Calculated properties

Q: What does HSE06 give for AcMnGeO5 [C2/c]?
A: The calculated direct band gap is 3.91 eV and the calculated band-gap energy (incl. SOC) is 3.60 eV.

Q: What does HSE06 give for FrBi2F7 [Cmmm]?
A: The calculated direct band gap is 4.90 eV, the calculated band-gap energy (incl. SOC) is 3.86 eV and the calculated minimum direct band gap with spin-orbit coupling is 3.93 eV.

Measurements on Cu2S (phase not stated) find a band gap of 1.2 eV (0 K). Measurements on Cu2S (γ (chalcocite), P21/c) find a smallest direct gap of 1.7 eV (film, 300 K, transmission and reflection).
Q: What does HSE06 give for Cu2S [Pn-3m]?
A: The calculated direct band gap is 2.65 eV and the calculated band-gap energy (incl. SOC) is 2.57 eV.

Q: What does HSE06 give for triclinic lithium molybdenum oxide Li2Mo4O13 [P-1]?
A: The calculated direct band gap is 3.63 eV and the calculated band-gap energy (incl. SOC) is 3.62 eV.

Q: What does r²SCAN give for monoclinic KTlCO3 [C2/c]?
A: The calculated direct band gap is 3.75 eV and the calculated band-gap energy (incl. SOC) is 3.45 eV.

Task: estimate the r²SCAN+rVV10 result for rhombohedral sodium lanthanum osmium iodide NaLa6OsI12 [R-3].
Answer: calculated direct band gap 0.83 eV and calculated band-gap energy (incl. SOC) 0.68 eV

Task: estimate the r²SCAN+rVV10 result for monoclinic thallium yttrium scandium telluride Tl3YSc2Te6 [C2/m].
Answer: calculated direct band gap 0.81 eV and calculated band-gap energy (incl. SOC) 0.24 eV

Task: estimate the HSE06 result for LaAgO2 [R-3m].
Answer: calculated direct band gap 4.27 eV and calculated band-gap energy (incl. SOC) 4.13 eV

Q: What does r²SCAN+rVV10 give for monoclinic rubidium lead tin sulfide Rb2PbSn2S4 [C2/m]?
A: The calculated direct band gap is 1.12 eV and the calculated band-gap energy (incl. SOC) is 0.97 eV.

Task: estimate the HSE06 result for Nd2Pd2O7 [Fd-3m] (remark: 4f levels left out).
Answer: calculated direct band gap 2.68 eV

Q: What does HSE06 give for orthorhombic YCmSe3 [Cmcm]?
A: The calculated direct band gap is 1.20 eV and the calculated band-gap energy (incl. SOC) is 1.14 eV.

Task: estimate the r²SCAN+rVV10 result for (H3O)Cl [R3m].
Answer: calculated direct band gap 5.91 eV